{"formula": "AgIn2LaBi2", "sg": "No. 164", "case": "in the AgLi2LaBi2 lattice", "xc": "WC", "electronic density of states near the Fermi level (within about 0.2 eV) [states/eV per atom]": 0.570}
{"formula": "RbZnAs", "sg": "P63/mmc", "xc": "r2SCANh", "calculated bandgap [eV]": 1.08}